Simulation summary

[r2SCAN] CuSn2 [Pnma], (001) surface, 5.9 Å film: surface energy = 0.35 J/m²
[LDA] V3Cr [Immm], (010) surface plane, 8.3 Å film (remark: doubtful: it includes the strain energy of another functional's geometry): surface energy = 2.92 J/m²
[HSE06] YCu2Zn [Pnma], (100) surface plane, 3.4 Å film (remark: doubtful: it includes the strain energy of another functional's geometry): surface energy = 1.29 J/m²
[SevenNet-l3i5 (machine-learned potential)] Hf6AlAs2 [P-62m], (10-10) surface plane, 18.8 Å film: surface energy = 1.12 J/m²